Comparing methods with experiment: density

Pr2W3O12 (C2/c). Experiment gives 6870 kg/m³, or 6.87 g/cm³. Calculations give 6.68 g/cm³ with DFT-HSE06 and 6.74 g/cm³ with DFT-r2SCAN.

L12 Ni3Al. Measurements give 7.5 g/cm³, 7.4 g/cm³ (L12) and 7.3 g/cm³. Calculations give 7.77 g/cm³ with revTPSS, 7.43 g/cm³ with DFT-PBE, 7.737 g/cm³ with DFT-PBEsol, 7.69 g/cm³ with DFT-r2SCAN and 7.31 g/cm³ with BEEF-vdW.

CrVO4-type InPO4. In the lab it is 4.9 g/cm³ and 4.828 g/cm³ (orthorhombic). Calculations give 4.6 g/cm³ with B3LYP, 4.57 g/cm³ with DFT-PBE, 4.81 g/cm³ with r2SCANh, 4.78 g/cm³ with DFT-r2SCAN and 4.756 g/cm³ with DFT-PBEsol.

G-Nd2Si2O7. Experiment gives 5.04 g/cm³ (type G (pseudo-orthorhombic, P21/n), powder, X-ray density). Calculations give 4.98 g/cm³ with DFT-r2SCAN.

KH (Fm-3m). Experiment gives 1.47 g/cm³ (B1). Calculations give 1.514 g/cm³ with DFT-PBEsol, 1.49 g/cm³ with rev-vdW-DF2, 1.59 g/cm³ with HSE06+D3, 1.47 g/cm³ with DFT-r2SCAN and 1.44 g/cm³ with DFT-PBE.

GdS (Fm-3m). In the lab it is 7.26 g/cm³ (cubic). Calculations give 7.13 g/cm³ with DFT-PBE, 7.472 g/cm³ with DFT-PBEsol, 7.29 g/cm³ with r2SCAN+rVV10 and 7.2 g/cm³ with DFT-r2SCAN.

ice VIII (H2O). Measurements give 1.5 g/cm³ (ice VIII, 98 K, quenched, metastable at 1 atm, X-ray diffraction) and 1.49 g/cm³ (ice VIII, 110 K, data reduced to 1 atm). Calculations give 1.601 g/cm³ with PBE+D3(BJ), 1.58 g/cm³ with r2SCAN0, 1.58 g/cm³ with rev-vdW-DF2 and 1.58 g/cm³ with DFT-r2SCAN.

Sr3Ga3N5 (P-1). Measurements give 5.322 g/cm³ (triclinic, X-ray density). Calculations give 5.35 g/cm³ with DFT-HSE06, 5.34 g/cm³ with DFT-r2SCAN and 5.4 g/cm³ with r2SCAN+rVV10.